First-principles data

When BiPmRb2S4 (space group P2/m) is calculated with r2SCAN+rVV10 (remark: 4f levels left out), the energy above the ground-state hull is 0.0 meV/atom, the ρ is 4.76 g/cm3 and the SOC-corrected formation energy is -1.503 eV/atom.
When HfPtSi (space group Pnma) is calculated with DFT (r2SCAN), the mean Hf Bader volume is 13.2 Å3, the mean Pt Bader volume is 20.8 Å3 and the mean Si Bader volume is 14.0 Å3.